Task: estimate the PBEsol result for AgLi in P4/mmm (remark: doubtful: the cell and its end members may not have kept one structure).
Answer: alloy formation energy referenced to the Fm-3m phases of lithium and silver -190.3 meV atom⁻¹